crystal, system, theory, remark, ΔBE(Ge 2p) vs. defect-free bulk [eV], initial-state contribution to the Ge 2p core-level shift relative to the perfect crystal [eV], final-state term of the Ge 2p CLS (referenced to the defect-free bulk) [eV]
diamond-cubic Ge, "H(i)–Sb(Ge), at the measured lattice, charge 0, atom: Ge with 1 H at 1.60 Å, 3 Ge at 2.42 Å and 1 Sb at 3.03 Å, 1.6 Å from the defect", r2SCAN ΔSCF, such values missed their lab check; one k-point can split like atoms by about 0.3 eV, -0.23, -0.28, 0.05